Simulation summary

According to PBEsol+DMFT, Co4Mn3Fe (Im-3m) has a highest long-lived on-site d-electron moment in the paramagnetic (PM) phase of 3.186 μ_B and a maximum instantaneous local moment of a d shell of 3.431 μ_B.
At the PBEsol+DMFT level, MnNi$_{6}$Ga (P4/mmm, #123) (-2.4% uniaxial deformation along [001]) shows a highest long-lived on-site d-electron moment in the paramagnetic (PM) phase of 3.250 μ_B and a maximum instantaneous local moment of a d shell of 3.483 μ_B.
According to PBEsol+DMFT, Mo$_{2}$TiSe$_{6}$ (P$\bar{3}$1m, #162) (lattice parameters set to Zr$_{2}$TiSe$_{6}$ values) has a highest long-lived on-site d-electron moment in the paramagnetic (PM) phase of 1.179 μ_B, a maximum instantaneous local moment of a d shell of 2.153 μ_B and a mass enhancement factor of 2.090.
At the PBEsol+DMFT level, NiCuPTe$_{2}$ (Cmc2$_{1}$, #36) shows a highest long-lived on-site d-electron moment in the paramagnetic (PM) phase of 0.080 μ_B, a maximum instantaneous local moment of a d shell of 1.035 μ_B and a mass enhancement factor of 1.093.
According to PBEsol+DMFT, rhombohedral La$_{2}$MnNiO$_{6}$ (R$\bar{3}$, #148) has a highest long-lived on-site d-electron moment in the paramagnetic (PM) phase of 2.967 μ_B and a maximum instantaneous local moment of a d shell of 3.156 μ_B.
According to PBEsol+DMFT, Ni9ZnSb2 (P4/mmm) has a highest long-lived on-site d-electron moment in the paramagnetic (PM) phase of 0.275 μ_B, a maximum instantaneous local moment of a d shell of 1.007 μ_B and a mass enhancement factor of 1.763.
According to PBEsol+DMFT, CaCuFeGe2 (I-4m2) (-2.4% biaxial strain in the (001) plane) (remark: not the ground state) has a highest long-lived on-site d-electron moment in the paramagnetic (PM) phase of 1.272 μ_B, a maximum instantaneous local moment of a d shell of 2.062 μ_B and a mass enhancement factor of 2.382.
At the PBEsol+DMFT level, RhAuCu$_{4}$ (Pmmm, #47) shows a highest long-lived on-site d-electron moment in the paramagnetic (PM) phase of 0.203 μ_B, a maximum instantaneous local moment of a d shell of 1.152 μ_B and a mass enhancement factor of 1.188.
At the PBEsol+DMFT level, TiTaCo3Ag (R3m) shows a highest long-lived on-site d-electron moment in the paramagnetic (PM) phase of 0.621 μ_B, a maximum instantaneous local moment of a d shell of 1.655 μ_B and a mass enhancement factor of 1.905.
At the PBEsol+DMFT level, Fe$_{2}$Pd$_{2}$Ni$_{3}$ (C2/m, #12) shows a highest long-lived on-site d-electron moment in the paramagnetic (PM) phase of 2.593 μ_B and a maximum instantaneous local moment of a d shell of 2.797 μ_B.
At the PBEsol+DMFT level, Sr$_{2}$CuN$_{2}$O$_{8}$ (C2/m, #12) shows a highest long-lived on-site d-electron moment in the paramagnetic (PM) phase of 0.834 μ_B and a maximum instantaneous local moment of a d shell of 0.930 μ_B.
At the PBEsol+DMFT level, ZrMnO$_{4}$ (P2$_{1}$/c, #14) (3 GPa) shows a highest long-lived on-site d-electron moment in the paramagnetic (PM) phase of 2.962 μ_B and a maximum instantaneous local moment of a d shell of 3.160 μ_B.
According to PBEsol+DMFT, NbIr$_{2}$Fe (Cmcm, #63) has a highest long-lived on-site d-electron moment in the paramagnetic (PM) phase of 0.628 μ_B, a maximum instantaneous local moment of a d shell of 1.899 μ_B and a mass enhancement factor of 1.483.
At the PBEsol+DMFT level, Ca3NiTiO6 (R-3c) shows a highest long-lived on-site d-electron moment in the paramagnetic (PM) phase of 1.884 μ_B and a maximum instantaneous local moment of a d shell of 1.924 μ_B.
At the PBEsol+DMFT level, KNi$_{2}$Se$_{2}$ (I4/mmm, #139) (lattice parameters set to KNi$_{2}$S$_{2}$ values) shows a highest long-lived on-site d-electron moment in the paramagnetic (PM) phase of 0.195 μ_B, a maximum instantaneous local moment of a d shell of 1.040 μ_B and a mass enhancement factor of 1.601.
At the PBEsol+DMFT level, TaNbW$_{6}$ (P4/mmm, #123) (ε$_{biax}$ = +3% in the (001) plane) shows a highest long-lived on-site d-electron moment in the paramagnetic (PM) phase of 0.000 μ_B, a maximum instantaneous local moment of a d shell of 1.696 μ_B and a mass enhancement factor of 1.008.
According to PBEsol+DMFT, LaFeCN (P4/nmm, #129) (15 GPa) has a highest long-lived on-site d-electron moment in the paramagnetic (PM) phase of 0.228 μ_B, a maximum instantaneous local moment of a d shell of 1.722 μ_B and a mass enhancement factor of 1.371.
At the PBEsol+DMFT level, FeCdSi$_{5}$ (Ama2, #40) shows a highest long-lived on-site d-electron moment in the paramagnetic (PM) phase of 0.202 μ_B, a maximum instantaneous local moment of a d shell of 1.625 μ_B and a mass enhancement factor of 1.151.
At the PBEsol+DMFT level, Sr2CuFeO3Se (P4/nmm) (on the lattice of Ca2CuFeO3Se) shows a highest long-lived on-site d-electron moment in the paramagnetic (PM) phase of 4.587 μ_B and a maximum instantaneous local moment of a d shell of 4.625 μ_B.
According to PBEsol+DMFT, Na$_{3}$CrH$_{6}$ (C2/m, #12) (under biaxial strain of -1.5% in the (001) plane, other dimensions fixed) has a highest long-lived on-site d-electron moment in the paramagnetic (PM) phase of 3.277 μ_B and a maximum instantaneous local moment of a d shell of 3.455 μ_B.
At the PBEsol+DMFT level, Ti$_{3}$MnS$_{6}$ (R$\bar{3}$, #148) shows a highest long-lived on-site d-electron moment in the paramagnetic (PM) phase of 3.342 μ_B and a maximum instantaneous local moment of a d shell of 3.555 μ_B.
According to PBEsol+DMFT, Pb$_{2}$FeNbO$_{6}$ (Fm$\bar{3}$m, #225) (remark: not the ground state) has a highest long-lived on-site d-electron moment in the paramagnetic (PM) phase of 4.677 μ_B and a maximum instantaneous local moment of a d shell of 4.707 μ_B.
At the PBEsol+DMFT level, ReVS4 (R3m) shows a highest long-lived on-site d-electron moment in the paramagnetic (PM) phase of 0.401 μ_B, a maximum instantaneous local moment of a d shell of 1.826 μ_B and a mass enhancement factor of 1.122.
According to PBEsol+DMFT, CrAsS4 (C2/m) (started as C2/m (form 1)) has a highest long-lived on-site d-electron moment in the paramagnetic (PM) phase of 3.071 μ_B and a maximum instantaneous local moment of a d shell of 3.290 μ_B.